Computed values

glassy AlOF, reaction Al* + F* + SiBr4(g) → AlBr* + SiFBr3(g) at a top Al atom (originally bonded to 4 F and 2 O), reconstructed surface, 1.39 nm² cell
functional: r2SCAN+rVV10
remark: not checked against measurements; one site of one small amorphous model
ligand uptake energy (negative = exothermic): -0.33 eV

α-PdCl2(110), reaction Pd* + PMe3(g) → Pd(PMe3)* at a top Pd atom (originally bonded to 4 Cl), in-plane supercell area: 1.55 nm2
functional: rev-vdW-DF2//r2SCAN+rVV10
remark: not checked against measurements
ligand uptake energy (negative = exothermic): -1.40 eV

amorphous Al2O3 with 7.2×10¹⁴ F atoms/cm², reaction Al(C2H5)2* + F* + Zn(C2H5)2(g) → Al(C2H5)3* + ZnF(C2H5)(g) at a top Al atom (originally bonded to 2 O and 2 F), in-plane supercell area: 1.11 nm2
functional: ωB97M-V//r2SCAN+rVV10
remark: not checked against measurements; a state may be metastable; one patch of a glass that a learned potential made; the surface is metastable, as it has a lower form
ligand uptake energy (negative = exothermic): 2.14 eV

alpha-AlF3 (01-12), 5-fold coordinated site, reaction Al* + F* + Hacac(g) → Al(acac)* + HF(g) at a top Al atom (originally bonded to 5 F), in-plane supercell area: 1.92 nm2
functional: HSE06-D3(BJ)//r2SCAN+rVV10
remark: not checked against measurements
ligand uptake energy (negative = exothermic): -1.20 eV